{"formula": "C6H14O6", "sg": "P21", "xc": "r²SCAN+rVV10", "elastic constant (C11) [GPa]": 51.4, "elastic constant (C12) [GPa]": 21.9, "elastic constant (C13) [GPa]": 15.1, "elastic constant (C22) [GPa]": 50.9, "elastic constant (C23) [GPa]": 8.6, "elastic constant (C33) [GPa]": 32.0}